Task: estimate the HSE06 result for substitutional barium on the potassium site in β-KP2SbSe6 (1 in 4) (remark: doubtful: it includes the strain energy of another functional's geometry).
Answer: substitutional energy -1.42 eV